clean Co(0001), Br atom (in BrSi; bonded to Si) of reacted SiBr4 (split into BrSi (on Co) and 3 × Br (on Co)), surface concentration Γ = 1.19 nm⁻²
functional: RPBE ΔSCF on r2SCAN+rVV10 geometries
remark: not checked against measurements; other products may be lower
Br 3d5/2 binding energy shift relative to Br bonded to Si in gas-phase SiBr$_4$ (work function of the adsorbate-free surface added): -2.26 eV

hydroxylated bixbyite In2O3(111), with 3.4 bridging OH per nm², Br atom (bonded to In of the surface; accepting an H bond from O) of reacted HBr (split into Br (on In) and H (on O)), coverage 0.56 per nm²
functional: r2SCAN ΔSCF on r2SCAN+rVV10 geometries
remark: not checked against measurements; other products may be lower
Br 3d5/2 BE shift (reference: Br attached to H in HBr vapor): -4.36 eV
initial-state contribution to the Br 3d5/2 core-level shift relative to Br bonded to H in gas-phase HBr: -1.94 eV
final-state contribution to the Br 3d5/2 core-level shift relative to Br bonded to H in gas-phase HBr: -2.42 eV

α-cristobalite SiO2(101) with 4.9 single silanols per nm², Br atom (bonded to Ta; Br-Ta 2.48 Å; one of 4 alike) of intact adsorbed TaBr5, coverage 0.61 per nm²
functional: PBEsol ΔSCF on r2SCAN+rVV10 geometries
remark: not checked against measurements
core-level Br 3d5/2 binding-energy shift relative to Br bonded to Ta in gaseous TaBr$_5$, a mean over 5 such atoms: -1.29 eV